Calculated properties

ordered Zn₀.₅Cd₀.₅S₀.₅Se₀.₂₅Te₀.₂₅ in No. 6 / PBEsol / mixing enthalpy with respect to Pm Cd₄S₂SeTe and Pm Zn₄S₂SeTe 13.60 meV/atom